First-principles data

Cr2CuO6 [P-1] was studied in r2SCAN+U (remark: has imaginary modes), where its minimum phonon frequency (negative if imaginary) equals -42 cm-1, its highest phonon frequency ω_max equals 989 cm-1 and its highest Γ-point LO phonon wavenumber equals 989 cm-1.
Within DFT (r2SCAN), KCd4P3 [R-3m] (remark: has imaginary modes) is found to have a minimum phonon frequency (negative if imaginary) of -22 cm-1, a highest phonon frequency ω_max of 304 cm-1 and a highest Γ-point LO phonon wavenumber of 295 cm-1.
GaBaF6 [R-3m] was studied in DFT (r2SCAN) (remark: has imaginary modes), where its minimum phonon frequency (negative if imaginary) equals -42 cm-1.
Al3Zr2C4 [P63/mmc] was studied in DFT (r2SCAN) (remark: has imaginary modes), where its minimum phonon frequency (negative if imaginary) equals -63 cm-1 and its highest phonon frequency ω_max equals 841 cm-1.
Within r2SCAN+rVV10, In2MnCuSe4 [I-42m] (remark: has imaginary modes) is found to have a minimum phonon frequency (negative if imaginary) of -85 cm-1 and a highest phonon frequency ω_max of 214 cm-1.
Within DFT (r2SCAN), HfAuF6 [I4/mmm] (remark: has imaginary modes) is found to have a minimum phonon frequency (negative if imaginary) of -155 cm-1 and a highest phonon frequency ω_max of 657 cm-1.
BaCaMnS3 [Cmcm] was studied in r2SCAN+rVV10 (remark: has imaginary modes), where its minimum phonon frequency (negative if imaginary) equals -26 cm-1, its highest phonon frequency ω_max equals 345 cm-1 and its highest Γ-point LO phonon wavenumber equals 345 cm-1.
Within DFT (r2SCAN), BaZnC2O6 [R-3] (remark: has imaginary modes) is found to have a minimum phonon frequency (negative if imaginary) of -46 cm-1, a highest phonon frequency ω_max of 1552 cm-1 and a highest Γ-point LO phonon wavenumber of 1552 cm-1.
Rh3ScO6 [Cmmm] was studied in DFT (r2SCAN) (remark: has imaginary modes), where its minimum phonon frequency (negative if imaginary) equals -160 cm-1.
Within r2SCAN+rVV10, blue vitriol (CuSO4·5H2O) (remark: has imaginary modes) is found to have a minimum phonon frequency (negative if imaginary) of -76 cm-1, a highest phonon frequency ω_max of 3609 cm-1 and a highest Γ-point LO phonon wavenumber of 3609 cm-1.
Within r2SCAN+rVV10, Ba3AsN [C2/m] (remark: has imaginary modes) is found to have a minimum phonon frequency (negative if imaginary) of -11 cm-1, a highest phonon frequency ω_max of 466 cm-1 and a highest Γ-point LO phonon wavenumber of 466 cm-1.
In2Sr3O6 [I4/mmm] was studied in DFT (r2SCAN) (remark: has imaginary modes), where its minimum phonon frequency (negative if imaginary) equals -108 cm-1, its highest phonon frequency ω_max equals 711 cm-1 and its highest Γ-point LO phonon wavenumber equals 680 cm-1.
Within DFT (r2SCAN), NdP3O9·3H2O [P-6] (remark: has imaginary modes) is found to have a minimum phonon frequency (negative if imaginary) of -48 cm-1, a highest phonon frequency ω_max of 3756 cm-1 and a highest Γ-point LO phonon wavenumber of 3756 cm-1.
Within r2SCAN+rVV10, MoW2Se2S4 [P-6m2] (remark: has imaginary modes) is found to have a minimum phonon frequency (negative if imaginary) of -10 cm-1 and a highest phonon frequency ω_max of 434 cm-1.
Within DFT (r2SCAN), body-centered cubic Au (remark: has imaginary modes) is found to have a minimum phonon frequency (negative if imaginary) of -13 cm-1 and a highest phonon frequency ω_max of 143 cm-1.
IrFeLaO6 [P312] was studied in r2SCAN+U (remark: has imaginary modes), where its minimum phonon frequency (negative if imaginary) equals -17 cm-1.
Within r2SCAN+rVV10, GaTlCl4 [Pnma] (remark: has imaginary modes) is found to have a minimum phonon frequency (negative if imaginary) of -22 cm-1, a highest phonon frequency ω_max of 401 cm-1 and a highest Γ-point LO phonon wavenumber of 401 cm-1.
Within DFT (r2SCAN), Ru3Ba2O10 [C2/m] (remark: has imaginary modes) is found to have a minimum phonon frequency (negative if imaginary) of -70 cm-1.
Ca3C3Cl2 [Cmcm] was studied in DFT (r2SCAN) (remark: has imaginary modes), where its minimum phonon frequency (negative if imaginary) equals -31 cm-1 and its highest phonon frequency ω_max equals 1784 cm-1.
Within DFT (r2SCAN), AlZnF5 [C2/c] (remark: has imaginary modes) is found to have a minimum phonon frequency (negative if imaginary) of -33 cm-1, a highest phonon frequency ω_max of 784 cm-1 and a highest Γ-point LO phonon wavenumber of 784 cm-1.
NbAgK2S4 [Fddd] was studied in r2SCAN+rVV10 (remark: has imaginary modes), where its minimum phonon frequency (negative if imaginary) equals -22 cm-1 and its highest phonon frequency ω_max equals 453 cm-1.
Bi [Im-3m] was studied in r2SCAN+rVV10 (remark: has imaginary modes), where its minimum phonon frequency (negative if imaginary) equals -45 cm-1 and its highest phonon frequency ω_max equals 72 cm-1.
Sn4PdS3 [Pm] was studied in r2SCAN+rVV10 (remark: has imaginary modes), where its minimum phonon frequency (negative if imaginary) equals -43 cm-1 and its highest phonon frequency ω_max equals 276 cm-1.
Within DFT (r2SCAN), ScLaBaO4 [I4mm] (remark: has imaginary modes) is found to have a minimum phonon frequency (negative if imaginary) of -141 cm-1, a highest phonon frequency ω_max of 750 cm-1 and a highest Γ-point LO phonon wavenumber of 670 cm-1.
Within DFT (r2SCAN), TiCaO3 [Imma] (remark: has imaginary modes) is found to have a minimum phonon frequency (negative if imaginary) of -110 cm-1 and a highest phonon frequency ω_max of 835 cm-1.
Within r2SCAN+U, VScF7 [Cmcm] (remark: has imaginary modes) is found to have a minimum phonon frequency (negative if imaginary) of -31 cm-1, a highest phonon frequency ω_max of 786 cm-1 and a highest Γ-point LO phonon wavenumber of 786 cm-1.
Within r2SCAN+rVV10, Sr2Ca2Bi2Se [I4/mmm] (remark: has imaginary modes) is found to have a minimum phonon frequency (negative if imaginary) of -60 cm-1, a highest phonon frequency ω_max of 358 cm-1 and a highest Γ-point LO phonon wavenumber of 358 cm-1.
Cs2SiTeS2 [C2/m] was studied in r2SCAN+rVV10 (remark: has imaginary modes), where its minimum phonon frequency (negative if imaginary) equals -12 cm-1, its highest phonon frequency ω_max equals 583 cm-1 and its highest Γ-point LO phonon wavenumber equals 581 cm-1.
Within r2SCAN+U, cubic ZrMnF6 [Fm-3m] (remark: has imaginary modes) is found to have a minimum phonon frequency (negative if imaginary) of -20 cm-1 and a highest phonon frequency ω_max of 642 cm-1.
CsSn2As3O12 [R-3c] was studied in DFT (r2SCAN) (remark: has imaginary modes), where its minimum phonon frequency (negative if imaginary) equals -74 cm-1 and its highest phonon frequency ω_max equals 1007 cm-1.
Within r2SCAN+rVV10, SnN2F4 [P-1] (remark: has imaginary modes) is found to have a minimum phonon frequency (negative if imaginary) of -17 cm-1 and a highest phonon frequency ω_max of 2413 cm-1.
Within r2SCAN+rVV10, CsHgBr3 [P3121] (remark: has imaginary modes) is found to have a minimum phonon frequency (negative if imaginary) of -9 cm-1, a highest phonon frequency ω_max of 219 cm-1 and a highest Γ-point LO phonon wavenumber of 219 cm-1.